Computed values

Formula	Symmetry	System	Theory	Remark	E_f [eV]
GeSi2	C2/m	neutral H interstitial, 36-atom cell, Si-rich	MACE-MPA-0 (machine-learned potential)	-	0.89
orthorhombic silicon disulfide	No. 72	neutral silicon vacancy defect (Vac_Si), 36-atom cell, S-rich	rev-vdW-DF2	-	2.23
MoReS2Te2	No. 44	neutral sulfur vacancy defect (Vac_S) (next to 1 Mo and 2 Re), 24-atom cell, from the pure elements	PET-MAD-S 1.6 (machine-learned potential)	-	3.47
ZrTi3Si8	No. 8	neutral silicon vacancy defect (Vac_Si) (site 4 of 6), 24-atom cell, from the pure elements	r²SCAN	doubtful: it includes the strain energy of another functional's geometry	1.40